Crystal	Space group	Case	experiment	Functional	Remark	Calculated band gap [eV]
AlF$_6$Ir	R$\bar{3}$, #148	-	-	evGW0@r2SCAN	-	7.10
Cu$_5$Pt$_3$	Cmmm, #65	-	-	DFT-HSE06	-	0.00
Cd$_4$S$_4$SeZn	P1, #1	-	-	DFT-HSE06	-	2.12
Sn2Ge3Se2Te3	Imm2	-1.5% uniaxial strain along [001]	-	DFT-r2SCAN	doubtful: the gap is so narrow that the bands may be crossed or inverted	0.11
As$_4$CaIn$_2$Sr$_2$	C2/m, #12	-	-	DFT-HSE06	-	0.77
Nb$_3$Se$_8$Zr	R$\bar{3}$m, #166	(0001) biaxial strain, ε = +1.2%	-	r2SCAN+rVV10	-	0.00
CdTeMoO6	P2_12_12, no. 18	using the CoTeMoO6 cell parameters	unstrained CdTeMoO6 (tetragonal, P-421m): band gap = 3.59 eV	rVV10	-	2.75
Hf2MoSe4Te2	P-6m2	on the lattice of W2MoSe4Te2	-	DFT-HSE06	-	0.00
Ba$_2$Fe$_3$O$_9$Sr	P$\bar{3}$m1, #164	+0.75% shear deformation between [11$\bar{2}$0] and [1$\bar{1}$00]	-	DFT-HSE06	-	0.00
CeFN	R$\bar{3}$m, #166	at the lattice parameters of ThNF	-	DFT-HSE06	-	2.15
GaAl4N2P3	I-4m2	-0.5% uniaxial strain along [001]	-	DFT-HSE06	-	0.63
C$_{28}$F$_{14}$S$_2$	P$\bar{1}$, #2	-	-	r2SCAN+D3(BJ)	-	1.70
C14H8AuBi6O2	P-1	at 3 GPa	-	HSE06+D3(BJ)	-	0.00
GaN$_2$Ni$_4$Zn	P$\bar{6}$m2, #187	-	-	vdW-DF-cx	-	0.00
In$_2$S$_3$Sb$_2$Te$_3$	P2/m, #10	-	-	DFT (LDA)	-	0.00
La$_3$Lu$_2$O$_9$Y	P3m1, #156	(10$\bar{1}$0) biaxial strain, ε = -3%	-	HSEsol	-	5.08